Simulation summary

According to r2SCAN+rVV10//rev-vdW-DF2, CNC(CH3)NCHO* + O* -> CNC(CH3)NCO* + OH* on Ir (111) (remark: the same calculation in rev-vdW-DF2 missed its lab check) has an activation barrier from the separately adsorbed reactants of 2.48 eV. According to r2SCAN+rVV10//rev-vdW-DF2, CH2C(C)C(C)CH2O* + O* -> CH2C(C)C(C)CHO* + OH* on Ru (0001) (remark: the same calculation in rev-vdW-DF2 missed its lab check) has an activation barrier from the separately adsorbed reactants of 2.01 eV. According to RPBE//rev-vdW-DF2, the reaction Mo(PhMe)* + O* → Mo(cyclo[C(CH2)CHCHCHCHCH])* + OH* on Mo(110) (remark: the barrier may be far too high, as the path may not begin at the reactant's lowest pose) has an activation barrier from the separately adsorbed reactants of 1.91 eV. At the rev-vdW-DF2 level, the conversion of surface-bound RhCl3 and BH2 into surface-bound RhCl2 and BH2Cl on Rh(111) (remark: this method missed its lab check) shows an activation barrier from the separately adsorbed reactants of 0.47 eV. At the RPBE//rev-vdW-DF2 level, the reaction H2* + Cl* → HCl* + H* on Al-terminated γ-TiAl(110) (remark: a lower path, on which other bonds change too, may exist) shows an activation barrier from the separately adsorbed reactants of 1.52 eV. At the RPBE//rev-vdW-DF2 level, the reaction SiF* + H* → HF* + Si* on Si-terminated hexagonal MoSi2(10-11) shows an activation barrier from the separately adsorbed reactants of 2.00 eV.